Computed values

| formula | space group | system | functional | cell volume per atom [Å^3/atom] |
|---|---|---|---|---|
| ZrAuZn4 | P6/mmm, hexagonal | -0.8% (11-20) biaxial strain | DFT-HSE06 | 16 |